Computed values

compound, space group, method, remark, energy of mixing from AlP and AlAs in the P63mc structure [meV/atom]
Al₆As₅P, P31m, RPBE, doubtful: it includes the strain energy of another functional's geometry, 2.599